DFT results

ZrNbNi4Si4 (space group P4/mmm) was studied in r2SCAN meta-GGA, where its volume per atom equals 13 Å^3/atom.